DFT results

pyrite PtN2, (110)-oriented surface, outermost layer PtN2 (out of Pt2N2), subsurface N / r²SCAN / vacuum work function: 4.56 eV
BaThBr6 (Pmma), barium self-interstitial (Ba_i) / r2SCAN+rVV10 with HSE06 band edges (remark: further charges may be stable) / double donor level (2+/+) above Ev: 3.03 eV / double donor level (2+/+) below Ec: 0.97 eV
monoclinic ZrO2, hafnium–calcium defect pair (Hf_Zr–Ca_Zr) / r²SCAN / metastable double acceptor level (-/2-) above Ev: 0.21 eV
LaAs2 (P21/c), (10-2)-oriented surface, outermost layer As, subsurface LaAs, from the bulk band edges / r2SCAN+rVV10 / valence band maximum below the vacuum level: 4.46 eV
HfMnSb2 (P-3m1), (10-10) surface, ending in Sb over HfMn / r²SCAN / outward relaxation of surface Sb atoms relative to the slab center: 0.07 Å
ordered Mg0.5Hg0.5Se (P-4m2), magnesium vacancy (V_Mg), in the growth that favours it most / r2SCAN+rVV10 with HSE06 band edges (remark: further charges may be stable) / E_f(q = +4, EF = E_VBM): 0.97 eV / E_f(q = +2, EF = E_VBM): 0.82 eV / E_f(q = 0, EF = E_VBM): 1.74 eV / E_f(q = -1, EF = E_VBM): 2.44 eV / E_f(q = -2, EF = E_VBM): 3.25 eV
tetragonal GeO2, arsenic–arsenic defect pair (As_Ge–As_Ge) / HSE06 (remark: shallow levels aren't counted) / highest stable charge state: 2 e / most negative thermodynamically stable charge state: 0 e
BaBPO5 (P3221), hydrogen interstitial (H_i), in the growth that favours it most / r2SCAN with HSE06 band edges / midgap formation energy: 2.01 eV
Lu2Ti4O11 (C2/c), Nb on Ti's site, site 8f at 0.03 0.48 0.4 / HSE06 / donor level (+/0) above Ev: 4.04 eV / donor level (+/0) below Ec: 0.77 eV / acceptor level (0/-) above Ev: 4.69 eV / acceptor level (0/-) below Ec: 0.12 eV
ZnMnHfS4 (Imma), (101)-oriented surface, outermost layer a half layer of Mn, subsurface Zn / r²SCAN / atom-projected moment m of the Mn atoms closest to the surface: 4.05 Bohr magnetons
Ag3VSe3S (R3m), F on S's site, in the growth that favours it most / r2SCAN+rVV10 with HSE06 band edges / midgap formation energy: 1.31 eV
Ba2MnTaO6 (I4/mmm), (110) surface, ending in Ba2O2 over MnTaO4, from the bulk band edges / r2SCAN+U / conduction band minimum below the vacuum level: 1.62 eV
rock-salt CaS (Fm-3m), substitutional fluorine on the sulfur site (F_S) / HSE06 / donor level (+/0) above Ev: 3.37 eV / donor level (+/0) below Ec: 0.05 eV
LaPdAs (P63/mmc), (10-10)-oriented surface, outermost layer PdAs, subsurface 2 La / r²SCAN / outward relaxation of surface Pd atoms relative to the slab center: -0.36 Å / outward relaxation of surface As atoms relative to the slab center: -0.06 Å
ordered Ga0.5Al0.5N (I-42d), (110)-oriented surface, outermost layer GaAlN2, subsurface GaAlN2 / r²SCAN / outward relaxation of surface N atoms relative to the slab center: 0.00 Å / outward relaxation of surface Al atoms relative to the slab center: -0.20 Å / outward relaxation of surface Ga atoms relative to the slab center: -0.20 Å
Ag2InBSe4 (I-4), B and In on each other's sites, charge: 0 / r²SCAN / energy cost of swapping two nearby atoms: 0.74 eV
Al2O3 (C2/m), Sn migration by the vacancy mechanism, θ-phase, on Al's site, paired with a vacancy of Al, charge -2 / HSE06 (remark: The r2SCAN search in the smaller supercell gave a path whose top lies 0.3 eV above this path's highest saddle in that same cell) / ΔEm ([0 1 0] direction): 2.69 eV
SrMnI4 (C2/m) / r2SCAN+U+rVV10 / energy above the hull (EAH): 43 meV/atom / mass per unit volume: 4.54 g/cm^3 / formation energy per atom including spin-orbit coupling: -1.336 eV per atom
alpha-Mg3Bi2 (P-3m1), (01-11) surface, ending in Bi over Mg, from the bulk band edges / HSE06 / conduction band minimum below the vacuum level: 4.42 eV
TmCo2B2C (I4/mmm), (112)-oriented surface, outermost layer B, subsurface TmCo2C / r²SCAN (remark: 4f moments left out) / atom-projected moment m of the Co atoms closest to the surface: 1.40 Bohr magnetons
stannite Cu2HgSnTe4, copper-on-mercury antisite (Cu_Hg), in the growth that favours it most / r2SCAN+rVV10 with HSE06 band edges / midgap formation energy: 0.20 eV
InMoO4 (Cmmm), In_Mo + Mo_In antisite pair, charge: 0 / r2SCAN+U / energy cost of swapping two nearby atoms: 1.05 eV
α-Sr3(PO4)2 (R-3m), (0001) surface, ending in Sr over 3 O, from the bulk band edges / r²SCAN / valence band maximum below the vacuum level: 4.60 eV
Sr3AlP3 (Cmce), self-trapped electron / r2SCAN+rVV10 (remark: no self-trapped carrier was found) / polaron stabilization energy: 0.00 eV